Computed values

Formula, System, Theory, Remark, ΔE per adsorbed HF with respect to the clean film (negative when adsorption is favored) [eV]
"antipolar o-ZrO2 (010) film (Pbca, freestanding, 6 cation layers thick)", "Miller indices referred to a 10.1 × 5.3 × 5.1 Å cell, 2 HF adsorbed per 51 Å² surface cell on each side", r²SCAN on r²SCAN+rVV10 geometries, not checked against measurements; the bare film is only metastable, -2.608